Calculated properties

Ni8Zn3GeSi12 (Imm2) by r²SCAN (remark: 54% if the elements aren't told apart) → fractional area of the dominant set of symmetry-equivalent faces on the Wulff polyhedron 28 %